{"compound": "gas-phase reaction BH2(NiPr2) → BH2(NHiPr) + propene", "method": "PBE0-D3(BJ)", "remark": "not checked against measurements", "ΔH_298K for the reaction [kJ mol⁻¹]": 74.9, "ΔS(298 K, 1 bar) for the reaction [J/(mol K)]": 191}
{"compound": "gas-phase reaction Hf(iBu)4 → HfH(iBu)3 + Me2C=CH2", "method": "PBE0-D3(BJ)", "remark": "not checked against measurements", "ΔH_298K for the reaction [kJ mol⁻¹]": 122.4, "ΔS(298 K, 1 bar) for the reaction [J/(mol K)]": 186}
{"compound": "homogeneous gas reaction in which In(CH3)3 and AlI3 swap ligands to yield In(CH3)2I and Al(CH3)I2", "method": "r2SCAN-D4//ωB97X-D3(BJ)", "remark": "not checked against measurements", "298 K reaction enthalpy [kJ mol⁻¹]": -57.8}
{"compound": "the gas-phase reaction Ni(tmeda)Cl2 → Ni(CH3N(CH2)CH2CH2N(CH3)CH3)Cl + HCl", "system": "tmeda: tetramethylethylenediamine", "method": "r2SCAN+rVV10//PBE0-D3(BJ)", "remark": "not checked against measurements; a ground state's spin is unsure", "ΔH_298K of reaction [kJ mol⁻¹]": 232.8}
{"compound": "gas-phase abstraction Ru(cymene)(chd) + H → Ru(cyclo[C(C(CH3)2)CHCHC(CH3)CHCH])(chd) + H2", "system": "chd: 1,3-cyclohexadiene, cymene: p-cymene", "method": "ωB97M-V//ωB97X-D3(BJ)", "remark": "this method missed its lab check on transition metals' reaction enthalpies", "298 K reaction enthalpy [kJ mol⁻¹]": -60.7, "free enthalpy of reaction Δ_rG at 100 °C and 1 bar [kJ mol⁻¹]": -73.5, "free enthalpy of reaction Δ_rG at 200 °C and 1 bar [kJ mol⁻¹]": -77.0, "free enthalpy of reaction Δ_rG at 300 °C and 1 bar [kJ mol⁻¹]": -80.4, "free enthalpy of reaction Δ_rG at 400 °C and 1 bar [kJ mol⁻¹]": -83.8}
{"compound": "gas-phase reaction Ta(tBu)F4 → TaHF4 + Me2C=CH2", "method": "ωB97M(2)//PBE0-D3(BJ)", "remark": "not checked against measurements", "ΔH_298K for the reaction [kJ mol⁻¹]": 122.1}
{"compound": "the gas-phase reaction MoOF3 + SiH4 → Mo(O)HF2 + SiH3F", "method": "CCSD(T)//PBE0-D3(BJ)", "remark": "not checked against measurements", "ΔH_298K for the reaction [kJ mol⁻¹]": -57.8}
{"compound": "abstraction reaction TiBr4 + SiCl3 → TiBr3 + SiBrCl3 in the gas phase", "method": "r2SCAN-D4//ωB97X-D3(BJ)", "remark": "the same calculation in ωB97M-V missed its lab check on transition metals' reaction enthalpies", "298 K reaction enthalpy [kJ mol⁻¹]": -36.8}
{"compound": "the gas-phase reaction PH2(SMe) → PH + MeSH", "method": "PBE0-D3(BJ)", "remark": "not checked against measurements", "ΔH_298K for the reaction [kJ mol⁻¹]": 232.6, "ΔS(298 K, 1 bar) for the reaction [J/(mol K)]": 150}
{"compound": "gas-phase reaction NH3 + cyclo[OSiH2OSiH2OSiH2OSiH2] → NH2SiH2OSiH2OSiH2OSiH2OH", "system": "second reactant: a molecular model of a siloxane ring of four Si; surface modeled: silica", "method": "r2SCAN-D4//ωB97X-D3(BJ)", "remark": "not checked against measurements", "298 K reaction enthalpy [kJ mol⁻¹]": 38.5}
{"compound": "gas-phase insertion reaction of SiH2 with BBr3 giving BBr2SiH2Br", "method": "PBE0-D3(BJ)//ωB97X-D3(BJ)", "298 K reaction enthalpy [kJ mol⁻¹]": -255.4}
{"compound": "gas-phase reaction AlEt2Cl + NH3 → AlEtCl(NH2) + C2H6", "method": "PBE0-D3(BJ)", "remark": "not checked against measurements", "ΔH_298K for the reaction [kJ mol⁻¹]": -98.2, "ΔS(298 K, 1 bar) for the reaction [J/(mol K)]": -1}
{"compound": "gas-phase proton-transfer reaction MoO2I2 + CH3OH → MoO2(CH3O)I + HI", "method": "CCSD(T)//ωB97X-D3(BJ)", "remark": "the same calculation in ωB97M-V missed its lab check on transition metals' reaction enthalpies", "298 K reaction enthalpy [kJ mol⁻¹]": 14.0}
{"compound": "gas-phase reaction Y(NMe2)3 + NH3 → Y(NH2)(NMe2)2 + HNMe2", "method": "ωB97M(2)//PBE0-D3(BJ)", "remark": "not checked against measurements", "ΔH_298K for the reaction [kJ mol⁻¹]": -2.9}
{"compound": "the gas-phase abstraction SiH(CH3)3 + O → Si(CH3)3 + OH", "method": "PBE0-D3(BJ)//ωB97X-D3(BJ)", "298 K reaction enthalpy [kJ mol⁻¹]": -47.9}
{"compound": "the gas-phase reaction GaH2(vinyl) → GaH3 + C2H2", "method": "CCSD(T)//PBE0-D3(BJ)", "remark": "not checked against measurements", "ΔH_298K for the reaction [kJ mol⁻¹]": 169.0}
{"compound": "gas-phase reaction Ru(tmm)(CO)3 → Ru(tmm)(CO)2 + CO", "system": "tmm: trimethylenemethane", "method": "rev-vdW-DF2//PBE0-D3(BJ)", "remark": "the same calculation in ωB97M-V missed its lab check", "ΔH_298K of reaction [kJ mol⁻¹]": 195.7}
{"compound": "the gas-phase reaction Zr(MeCp)2Me(OMe) + HF → Zr(MeCp)2F(OMe) + CH4", "method": "PBE0-D3(BJ)", "remark": "not checked against measurements", "ΔH_298K for the reaction [kJ mol⁻¹]": -202.1, "ΔS(298 K, 1 bar) for the reaction [J/(mol K)]": 2}
{"compound": "gas-phase reaction AlH2I → AlH2 + I", "method": "r2SCAN-D4//PBE0-D3(BJ)", "remark": "not checked against measurements", "ΔH_298K of reaction [kJ mol⁻¹]": 342.7}
{"compound": "gas-phase reaction RhI3 → RhI2 + I", "method": "optB88-vdW//PBE0-D3(BJ)", "remark": "not checked against measurements; a ground state's spin is unsure", "ΔH_298K of reaction [kJ mol⁻¹]": 202.2}
{"compound": "abstraction reaction ZrCl4 + SiCl3 → ZrCl3 + SiCl4 in the gas phase", "method": "PBE0-D3(BJ)//ωB97X-D3(BJ)", "remark": "the same calculation in ωB97M-V missed its lab check on transition metals' reaction enthalpies", "298 K reaction enthalpy [kJ mol⁻¹]": 27.0}
{"compound": "gas-phase reaction CH3CH(CH3)NCHCHNC(CH2)CH3 → CH3CHNCHCHNC(CH2)CH3 + CH3", "method": "CCSD(T)//PBE0-D3(BJ)", "ΔH_298K of reaction [kJ mol⁻¹]": 300.1}
{"compound": "gas-phase proton-transfer reaction Ga(CH3)3 + H2O2 → Ga(CH3)2(OOH) + CH4", "method": "PW6B95-D3(BJ)//ωB97X-D3(BJ)", "298 K reaction enthalpy [kJ mol⁻¹]": -97.8}
{"compound": "gas-phase reaction MoO2Cl2 → MoOCl2 + O", "method": "optB88-vdW//PBE0-D3(BJ)", "remark": "not checked against measurements", "ΔH_298K of reaction [kJ mol⁻¹]": 663.1}